| crystal | method | remark | reaction enthalpy at 298 K [eV] |
|---|---|---|---|
| reaction 4 Zn(C2H5)2(g) + MoBr4(g) → Mo(s) + 4 Zn(C2H5)Br(g) + 4 C2H4(g) + 2 H2(g) | ωB97M(2) with measured sublimation enthalpies | the same calculation in ωB97M-V missed its lab check | -1.44 |